Computed values

r2SCAN+rVV10 run on Bi5InCd2 (space group C2/m, monoclinic) finished: magnetic moment = 0.00 μB/atom
r2SCAN+U run on V8In7CoO28 (space group P1, triclinic) (remark: the magnetic order is undecided) finished: magnetic moment = 0.00 μB/atom
r2SCAN+rVV10 run on Mn3Pb2O8 (space group R-3m, rhombohedral) finished: magnetic moment = 0.00 μB/atom
r²SCAN run on Al4Mg8Sr (space group I4/mmm, tetragonal) finished: magnetic moment = 0.00 μB/atom
r²SCAN run on Pd2CaSb (space group Pnma, orthorhombic) finished: magnetic moment = 0.00 μB/atom
HSE run on W2SmTlO8 (space group C2/c, monoclinic) (remark: 4f moments left out) finished: magnetic moment = 0.00 μB/atom
r2SCAN+rVV10 run on TlSe-type In0.5Ga0.5Se finished: magnetic moment = 0.00 μB/atom
HSE run on Ga5Sc3O12 (space group Ia-3d, cubic) finished: magnetic moment = 0.00 μB/atom